Computed values

When the reaction Si-N + HCl → Si-Cl + H-N of one molecule with one Si-N bond in amorphous Si4O5N2 (at one 1.84 Å bond picked for a low product, with the attacked Si bonded to 3 O and 1 N, and the leaving N to 3 Si at angles of 110° and 142° to the bond) is calculated with transition-state theory on r2SCAN+rVV10 (remark: not checked against measurements; a learned potential made the glass; no tunnelling or back reaction), the lg A at 900 °C (prefactor A in s⁻¹, incl. ZPVE contribution) is 13.3. When the reaction MoP(PF3)* → MoP* + PF3* on Mo/N-terminated β-Mo2N(001) is calculated with optB88-vdW//rev-vdW-DF2 (remark: the same calculation in rev-vdW-DF2 missed its lab check; an earlier saddle may be higher; further bonds break past the saddle), the activation energy from the adsorbed reactant is 0.53 eV. When a silicon–germanium defect pair (Si_Y–Ge_Y) in cubic yttrium sesquioxide (defect charge +2, C1 point symmetry) is calculated with r²SCAN, the average Si–O bond length over 4 bonds to the defect Si is 1.684 angstrom and the total spin moment m_spin is 0 Bohr magnetons. We ran r2SCAN+rVV10 on the reaction O-WF5* + BH3 → O-WHF4* + BH2F (ligand swap with a co-reactant; following O-H* + WF6 → O-WF5* + HF; the grafted W is bonded to one O of the surface) on α-cristobalite SiO2(101) with 4.9 single silanols per nm² (1.63 nm² cell) and found that its length of the newly formed W-H bond in the product is 1.68 angstrom. We ran HSE06 at r2SCAN's lattice on a nitrogen–aluminum defect pair (N_O–Al_Zr) in ordered Hf₀.₅Zr₀.₅O₂ [Pc, No. 7] (polar orthorhombic phase, Hf and Zr in alternate (001) planes, charge +1, at a 3-fold site of O, C1 symmetry, local vibrational mode: the only one, mainly a stretch of O-N) (remark: its lab check passed, but had no case like this) and found that its harmonic wavenumber ν̃ is 1001 1/cm. When the reaction 1/3 AlH3(N(CH3)3)(g) + 1/4 [CuCl]4(g) → Cu(s) + 1/3 AlCl3(g) + 1/3 N(CH3)3(g) + 1/2 H2(g) is calculated with ωB97M(2) with measured sublimation enthalpies (remark: the same calculation in ωB97M-V missed its lab check), the enthalpy change of the reaction at 298 K is -0.76 eV. When interstitial H in a non-crystalline In-Ga-Zn mixed oxide (In:Ga:Zn = 2:1:1 by moles of metal) (171-atom supercell, sample 3, EF at the CBM, referenced to ½H₂) is calculated with HSE06 (relaxed in HSE06) (remark: a learned potential made the glass; the activation energy is too high, to judge by measurements), the combined formation (lowest) and long-range migration energy, E_f + Eb, in the +1 charge state is 0.21 eV. We ran HSE on a zinc–sulfur defect pair (Zn_Ga–S_O) in β-gallium sesquioxide [C2/m, No. 12] (most stable geometry for each charge state) (remark: its two charges lie on unlike sites or axes; not checked against measurements) and found that its (+1/+3) transition level above the valence band is 1.74 eV, its dε(+3/+1)/dP, referenced to the VBM is -23 meV/GPa and its rate of change with pressure of EC − ET for the (+3/+1) level is 70 meV/GPa. When La-doped ferroelectric orthorhombic HfO₂ (Pca2_1, 12.5% of cation sites) with charge-compensating vacancies on 3.12% of the O sites and the dopants successively filling adjacent cation planes perpendicular to the a axis (unstrained Hf₂₈La₄O₆₂ supercell) is calculated with r2SCAN+rVV10, the effective coordination number of La is 6.7, the mean La bond length is 2.402 angstrom, the effective coordination number of Hf is 6.5, the mean Hf bond length is 2.129 angstrom, the effective coordination number of O is 3.2 and the mean O bond length is 2.140 angstrom. We ran DD-PBE0 on HSE06 geometries on a carbon–scandium defect pair (Cᵢ–Sc_Si) in 4H-carborundum [P6₃mc, No. 186] (4H polytype, charge -2, spin 1/2, on the quasi-cubic site of Si, about Cs symmetry, nucleus: Si with 4 C at 1.86 to 1.89 Å, 4.41 Å from the atom with the most spin, mean of 2 alike) (remark: the isotropic part lacks core polarization) and found that its A_iso(²⁹Si) is -12.4 MHz and its silicon-29 dipolar hyperfine coupling constant (A∥ − A_iso)/2 is -1.53 MHz. When vacancy-assisted titanium migration in IrAl [Pm3̄m, No. 221] (substitutional on the Ir site, paired with V_Ir) is calculated with RPBE on r2SCAN geometries (remark: not checked against measurements; an upper bound; activation energies built on it missed their lab check), the barrier to long-range 3D migration is 4.37 eV and the maximum saddle-point energy of the dopant-moving jumps, with the lowest dopant–vacancy pair as zero is 2.17 eV. When the reaction InCl(g) → InCl* (adsorption of a growth species) on clean InP(001)-2×4 with mixed dimers (periodic cell with a 2.77 nm² cross section) is calculated with HSE06-D3(BJ)//r2SCAN+rVV10 (remark: its k-points omit Γ, so the gap may be too wide), the calculated gap between the slab's highest occupied and lowest unoccupied levels, surface states included, before adsorption is 1.68 eV, the HOMO energy of the slab before adsorption vs. vacuum is -4.76 eV, the lowest unoccupied level of the slab before adsorption, relative to vacuum is -3.08 eV, the calculated slab band gap with the molecule adsorbed is 1.51 eV, the top of the occupied states of the slab with the molecule adsorbed, relative to vacuum is -4.88 eV and the lowest empty level of the slab after adsorption of the molecule, with respect to the vacuum level is -3.37 eV.